Computed values

With ωB97M-V//PBE0-D3(BJ), we obtain for the gas-phase reaction W(NtBu)2(NMe2)2 + HF → W(NtBu)2F(NMe2) + HNMe2 (remark: not checked against measurements) an enthalpy of reaction at 298 K of -54.8 kJ mol⁻¹, a Gibbs energy change on reaction at 298 K and 1 bar of -62 kJ mol⁻¹, a Gibbs energy change on reaction at 500 K and 1 bar of -69 kJ mol⁻¹ and a Gibbs energy change on reaction at 700 K and 1 bar of -75 kJ mol⁻¹.
Calculations on the gas-phase reaction IrCp(C2H4)2 + NH3 → Ir(NH2)(C2H4)2 + CpH with ωB97M-V//PBE0-D3(BJ) (remark: not checked against measurements) yield an enthalpy of reaction at 298 K of 226.8 kJ mol⁻¹, a Gibbs energy change on reaction at 298 K and 1 bar of 216 kJ mol⁻¹, a Gibbs energy change on reaction at 500 K and 1 bar of 207 kJ mol⁻¹ and a Gibbs energy change on reaction at 700 K and 1 bar of 199 kJ mol⁻¹.